| Crystal | Symmetry | Case | Functional | Remark | Result |
|---|---|---|---|---|---|
| Sr<sub>3</sub>In<sub>2</sub>As<sub>4</sub> | C2/m | - | GGA-PBEsol | - | cell length a 14.45 Å; b 4.337 Å; unit-cell edge length c 10.86 Å; ρ 4.975 g/cm3; mean nearest-neighbor separation 2.762 Å; β angle of the conventional unit cell 129.0 deg |
| In<sub>2</sub>BP<sub>3</sub> | I-4m2 | - | AM05 | doubtful: the gap is so narrow that the bands may be inverted | conduction-band effective mass 0.28 m_e |
| Ga4NP2Sb | P3m1 | -2% uniaxial strain along [1-100] | TM | - | density of states N(E) averaged over approximately E<sub>F</sub> ± 0.2 eV 0.126 states/eV per atom |
| MgSbSe<sub>2</sub>I | C2/m | +1.6% [100] uniaxial strain, lateral dimensions fixed | MACE-MPA-0 (machine-learned potential) | - | energy difference ΔE with respect to the unstrained lattice 0.756 meV/atom; applied uniaxial stress (σ > 0 for tension) 0.508 GPa |